First-principles data

According to r2SCAN+rVV10, the band of the Si-O stretch of OH bonded to Hf and Si (one mode per cell) at the reacting site after the step O-HfCl2(OH)* + H2O → O-HfCl(OH)2* + HCl (earlier: HfCl4 binds at O-H and loses Cl as HCl, then H2O replaces the grafted group's Cl with OH, releasing HCl) on α-cristobalite SiO2(101) with 4.9 single silanols per nm² (1.6 nm² cell) (remark: the product may have lower forms) has a mean internuclear distance r of the bonds taking part in the stretch of 1.671 Å, a Cartesian force constant of the bonded pair projected onto the bond axis of 19.6 eV/Å² and a weight of the assigned motion in the band of 76 %.